First-principles data

At the RPBE level, Zn segregated to the Σ3 (112)[1-10] coherent twin STGB in body-centred cubic Mo (1.37 solute atoms/nm²) (remark: the same calculation in r2SCAN missed its lab check) shows a lowest segregation energy E_seg,min with respect to the most stable solute site in bulk Mo (negative if bound) of -0.16 eV.
At the r2SCAN level, an O atom (bonded to 1 In and 3 Zn; 3.71 Å from the defect) at interstitial H (charge +1; as a hydroxyl; nearest metals In at 2.5 Å, In at 2.7 Å, In at 2.7 Å, Zn at 2.8 Å and Zn at 3.0 Å) in amorphous In-Ga-Zn oxide (In:Ga:Zn = 5:1:6) (remark: not checked against measurements; a learned potential made the glass; without the cell's charged background, about 0.2 eV higher per unit of positive charge; with the core hole its sign may differ) shows a ΔE_B(O 1s, initial state) with respect to the pristine-film O average of 0.27 eV and an initial-state ΔBE(O 1s) vs. the same atom without the defect of -0.14 eV.